DFT results

When AgSbS [#62] is calculated with r2SCAN+rVV10, the D_calc is 5.45 g/cm3, the signed distance to the hull of all other phases (positive above) is 72 meV per atom and the energy of cohesion is 3.12 eV atom⁻¹. We ran r2SCAN+rVV10 on cesium cadmium zinc oxide (Cs2CdZn5O7) [#31] and found that its D_calc is 6.23 g/cm3, its signed distance to the hull of all other phases (positive above) is 36 meV per atom and its energy of cohesion is 3.62 eV atom⁻¹. We ran r²SCAN on BaCuBe12 [Fm-3c] and found that its D_calc is 3.29 g/cm3, its signed distance to the hull of all other phases (positive above) is 97 meV per atom, its energy of cohesion is 3.62 eV atom⁻¹ and its density of states at the Fermi energy is 0.17 per eV per atom. We ran r2SCAN+rVV10 on calcium bismuth aluminum oxide (Ca2BiAlO6) [#14] and found that its D_calc is 5.88 g/cm3, its signed distance to the hull of all other phases (positive above) is 7 meV per atom and its energy of cohesion is 5.36 eV atom⁻¹. We ran r²SCAN on NbCoSn intermetallic [#216] and found that its D_calc is 8.62 g/cm3, its signed distance to the hull of all other phases (positive above) is -157 meV per atom and its energy of cohesion is 5.11 eV atom⁻¹. Experimentally, it has a density of 8.54 g/cm³ (MgAgAs type, X-ray density). We ran r²SCAN on TaBe intermetallic [#227] and found that its D_calc is 12.06 g/cm3, its energy of cohesion is 6.00 eV atom⁻¹ and its density of states at the Fermi energy is 0.771 per eV per atom. When LiBi7Ni3SeO24 [#3] is calculated with r2SCAN+U, the D_calc is 7.96 g/cm3 and the signed distance to the hull of all other phases (positive above) is 87 meV per atom. We ran r²SCAN on manganese aluminum boride (Mn3Al2B2) [#65] and found that its D_calc is 5.22 g/cm3, its signed distance to the hull of all other phases (positive above) is 33 meV per atom, its energy of cohesion is 4.53 eV atom⁻¹ and its density of states at the Fermi energy is 0.38 per eV per atom. We ran r²SCAN on iron cobalt aluminum silicide (Fe3CoAlSi3) [#146] and found that its D_calc is 6.26 g/cm3, its signed distance to the hull of all other phases (positive above) is 39 meV per atom, its energy of cohesion is 4.85 eV atom⁻¹ and its density of states at the Fermi energy is 0.27 per eV per atom. When MgGaS2Cl [#164] is calculated with r²SCAN, the D_calc is 2.93 g/cm3, the signed distance to the hull of all other phases (positive above) is 10 meV per atom and the energy of cohesion is 3.75 eV atom⁻¹. When lanthanum vanadium oxide (LaVO4) [#88] is calculated with r2SCAN+U, the D_calc is 5.22 g/cm3 and the signed distance to the hull of all other phases (positive above) is 17 meV per atom. We ran r2SCAN+U+rVV10 on copper gold oxide (Cu2AuO4) [#15] and found that its D_calc is 8.46 g/cm3. We ran r2SCAN+rVV10 on Ni4Ge3Si [#11] and found that its D_calc is 7.78 g/cm3, its signed distance to the hull of all other phases (positive above) is 17 meV per atom, its energy of cohesion is 4.91 eV atom⁻¹ and its density of states at the Fermi energy is 0.27 per eV per atom. We ran r²SCAN on Zr5Tc4 intermetallic [#217] and found that its D_calc is 8.56 g/cm3, its signed distance to the hull of all other phases (positive above) is 7 meV per atom, its energy of cohesion is 6.31 eV atom⁻¹ and its density of states at the Fermi energy is 0.71 per eV per atom. When tin niobium sulfide (SnNbS2) [#194] is calculated with r2SCAN+rVV10, the D_calc is 5.50 g/cm3, the signed distance to the hull of all other phases (positive above) is -20 meV per atom, the energy of cohesion is 5.11 eV atom⁻¹ and the density of states at the Fermi energy is 0.27 per eV per atom. When it is measured, the density is 5.51 g/cm³ (X-ray density, X-ray powder diffraction). When HfAl12 intermetallic [#176] is calculated with r²SCAN, the D_calc is 3.91 g/cm3, the signed distance to the hull of all other phases (positive above) is 107 meV per atom, the energy of cohesion is 3.83 eV atom⁻¹ and the density of states at the Fermi energy is 0.46 per eV per atom. When LiNdCo26Ni14InAl3B12 [R3m] is calculated with r²SCAN, the D_calc is 8.07 g/cm3, the signed distance to the hull of all other phases (positive above) is 57 meV per atom and the density of states at the Fermi energy is 0.57 per eV per atom. We ran r²SCAN on Zr2Fe2GeSi [#51] and found that its D_calc is 6.82 g/cm3, its signed distance to the hull of all other phases (positive above) is 4 meV per atom, its energy of cohesion is 5.53 eV atom⁻¹ and its density of states at the Fermi energy is 0.53 per eV per atom. When Mg13Cu15Be5 [P3m1] is calculated with GGA-PBEsol, the D_calc is 4.73 g/cm3, the signed distance to the hull of all other phases (positive above) is 29 meV per atom and the density of states at the Fermi energy is 0.32 per eV per atom. When Rh2ZrSn [I4/mmm] is calculated with r²SCAN, the D_calc is 10.20 g/cm3, the signed distance to the hull of all other phases (positive above) is 4 meV per atom, the energy of cohesion is 5.79 eV atom⁻¹ and the density of states at the Fermi energy is 0.33 per eV per atom. When K3Li5Bi2 intermetallic [#164] is calculated with GGA-PBEsol, the D_calc is 2.82 g/cm3, the signed distance to the hull of all other phases (positive above) is 35 meV per atom and the density of states at the Fermi energy is 0.27 per eV per atom. When hafnium thallium carbide (Hf4Tl2C3) [#12] is calculated with r²SCAN, the D_calc is 13.07 g/cm3, the signed distance to the hull of all other phases (positive above) is 82 meV per atom, the energy of cohesion is 6.57 eV atom⁻¹ and the density of states at the Fermi energy is 0.49 per eV per atom. We ran r2SCAN+rVV10 on Ca2InThTe4 [I4/mmm] and found that its D_calc is 5.97 g/cm3, its signed distance to the hull of all other phases (positive above) is 165 meV per atom, its energy of cohesion is 4.26 eV atom⁻¹ and its density of states at the Fermi energy is 0.41 per eV per atom. When Na2RuRhGa4 intermetallic [#123] is calculated with GGA-PBEsol, the D_calc is 6.38 g/cm3, the signed distance to the hull of all other phases (positive above) is 145 meV per atom and the density of states at the Fermi energy is 0.36 per eV per atom.